DFT results

H-covered 3C-SiC(001)-2×1, those unreacted Si-H bonds that were held in place (14 per cell) around the step CH3(g) + H* → CH4(g) (at a surface Si atom), 1.5 nm² cell; finite-field PBEsol (remark: not checked against measurements; each bond is taken as a local mode); summed infrared intensity of their stretches (before the step, field normal to the surface) 142 km/mol